Simulation summary

* Ta4Mo3Rh (Pmmm): DFT (r2SCAN) E_form -0.31 eV/atom
* Mg7Fe(O2)8 (R-3): DFT (r2SCAN) E_form -1.72 eV/atom